Calculated properties

According to HSE12, Se2TeZn3 (space group Cc) has a calculated band gap of 2.47 eV. According to rev-vdW-DF2, the (10-10) surface of CoPdSb2 (space group P-3m1) (17.1 Å film) has a DOS within ~0.2 eV of EF of 0.648 states/eV per atom.